## Sr2Pd2Zn3(110) [C2/m], 11.4 Å thick
DFT-r2SCAN results
work function φ: 2.68 eV

## CaRuP(100) [P4/nmm], 12.1 Å thick
DFT-HSE06 results
work function φ: 2.97 eV

## In2Te(001) [C2/m], 12.4 Å thick
DFT-r2SCAN results
remark: doubtful
work function φ: 4.32 eV

## Nb8Ni(100) [I4/mmm], 9.6 Å thick
DFT-r2SCAN results
work function φ: 3.64 eV

## ScPtSn, (110) thin film, t ≈ 9 Å, outermost Pt atoms replaced with Au
rMS-RPBEl results
work function φ: 4.07 eV

## Co3PdNi6 [P21/m], (010) surface, 7.0 Å film
DFT-PBEsol results
work function φ: 4.94 eV

## tellurium (Te) [P3121], (0001) facet, 4.0 Å thick
DFT-r2SCAN results
remark: doubtful
work function φ: 4.34 eV
experiment: Te (P3121): work function = 4.73 eV (approximate, photoelectric threshold)

## Ta2NbP, (010) thin film, ~14 Å thick, indexed on the ordered crystal's axes, outermost Nb replaced by Mo
DFT-r2SCAN results
work function φ: 4.69 eV

## Ca2Pd3(110) [Cmce], 9.4 Å thick
DFT-r2SCAN results
work function φ: 3.53 eV

## Mn2FeAl3(110) [P4/mmm], 6.0 Å thick
vdW-DF results
work function φ: 4.54 eV

## Y3Pd2Ga3Ge [P-62m], (10-10) surface, 12.7 Å film
SCAN+rVV10 results
work function φ: 3.30 eV

## FeNi5(101) [P4/mmm], 11.9 Å thick
DFT-r2SCAN results
work function φ: 4.45 eV

## RuPdGa2, (110) thin film, ~9 Å thick
DFT-HSE06 results
remark: doubtful
work function φ: 4.79 eV

## Fe5Al6(001) [Immm], 5.9 Å thick
HISS results
remark: doubtful
work function φ: 4.32 eV

## TiCoAl [Cmcm], (110) surface, 10.9 Å film
DFT-r2SCAN results
work function φ: 3.48 eV

## BaZnAl3, (100) thin film, t ≈ 13 Å, outermost Zn atoms replaced with Mg
DFT-HSE06 results
work function φ: 3.57 eV

## Sc4SiPS2(100) [I-4m2], 13.1 Å thick
DFT-r2SCAN results
work function φ: 3.58 eV

## BaPdIn(010) [C2/m], 4.7 Å thick
DFT (LDA) results
work function φ: 2.73 eV

## TiW2Mn, (110) thin film, t ≈ 9 Å, outermost Ti atoms replaced with Nb
DFT-PBEsol results
work function φ: 4.75 eV

## Sc3FeIn3Ge2 [P-62m], (10-10) surface, 18.3 Å film
DFT-HSE06 results
work function φ: 3.36 eV

## BaNiGa3(100) [I4mm], 4.4 Å thick
r2SCAN+rVV10 results
work function φ: 3.08 eV

## RuSn2(100) [I4/mcm], 9.5 Å thick
DFT-HSE06 results
work function φ: 4.35 eV

## PdAu(100) [Pmma], 7.0 Å thick
MS1 results
work function φ: 5.33 eV

## TaCo2Ni [R-3m], (0001) surface, 18.5 Å film
DFT-PBEsol results
work function φ: 5.07 eV